Computed values

1. trichromium silicide (Cr3Si) in Fm-3m: PBEsol formation energy -0.20 eV atom⁻¹; vs experimental value: Cr3Si (Pm-3n): formation enthalpy = -30 kcal/mol (298 K)
2. TiAg2Al in Fm-3m: PBEsol single-crystal elastic constant C44 81.85 GPa, Poisson's ratio (Voigt–Reuss–Hill average) 0.385
3. KVCl6 in F-43m, uniaxially strained by +2% along [111], zero transverse strain: HSE06 (remark: doubtful) average electron effective mass 2.36 m₀
4. GeSi12C in R3m: PBEsol formation energy 0.15 eV atom⁻¹
5. Fe7Pt in Pmmm: r2SCAN density of electronic states g(E) within roughly 0.2 eV on either side of the Fermi level 0.448 states/eV per atom, spin polarization near the Fermi level -41.75 %, Hill-averaged shear modulus G_H 76.66 GPa, E_VRH 202.8 GPa, highest spin moment of any atom 3.064 Bohr magnetons, Poisson's ratio (Voigt–Reuss–Hill average) 0.323
6. Sn7S2Se2Te3 in R-3m, -2.4% biaxial strain in the (0001) plane: r2SCAN unit cell dimension a 4.224 Å, c 75.62 Å, theoretical density 6.122 g/cm3, average nearest-neighbor distance 2.998 Å, minimum first-shell coordination distance d_min of S 2.920 Å, maximum first-shell S–neighbour separation r_max 2.922 Å
7. Sc2InN in R-3m: TPSS density of electronic states g(E) within roughly 0.2 eV on either side of the Fermi level 0.520 states/eV per atom, average band velocity magnitude at E_F 4.496 10⁵ m/s
8. BaLaFeTaO6 in I-4, under uniaxial strain of -1.6% in the [100] direction: r2SCAN calculated band gap E_g 0.00 eV
9. Cu2In3Au2 in C2/m: HSE06 calculated band gap E_g 0.00 eV
10. BaLuTe2F in P4/mmm: WC (remark: without LO-TO splitting) maximum zone-center phonon frequency (no LO-TO splitting) 370 cm^-1
11. Cd2Zn2Se3Te in P3m1: BEEF-vdW average volume per atom 28.8 A^3/atom
12. monoclinic copper germanium sulphide: HSE06 absorption edge at α = 10 μm⁻¹ 1.778 eV, reflectance at 589 nm 32.59 %, optical constant n at 589 nm 3.394, imaginary refractive index (589 nm) 0.912, optical constant n at 193 nm 2.401, imaginary refractive index (193 nm) 1.573
13. KErS2 in P63/mmc: PET-OMat-S (machine-learned potential) single-crystal elastic constant C44 23.41 GPa, Poisson's ratio (Voigt–Reuss–Hill average) 0.236, aggregate compressional wave velocity V_P 4.284 km s⁻¹, speed of sound (shear waves, polycrystal) 2.516 km s⁻¹, Θ_D (elastic) 281.4 K
14. SrZn2O3 in Immm: SevenNet-0 (machine-learned potential) lowest zone-center optical phonon frequency (negative if imaginary) 92.70 cm^-1
15. MnFeGe in Pmmn, +1.6% equibiaxial strain in (001): LDA density of electronic states g(E) within roughly 0.2 eV on either side of the Fermi level 0.719 states/eV per atom, spin polarization near the Fermi level -22.41 %, highest spin moment of any atom 2.513 Bohr magnetons, E_MCA (positive: easy axis, negative: easy plane) -0.065 meV atom⁻¹, MAE density (easy axis if positive) -0.851 MJ/m³, μ_orb of the most magnetic element 0.035 Bohr magnetons
16. CaCrF6 in Fm-3m: vdW-DF-C09 formation energy -3.16 eV atom⁻¹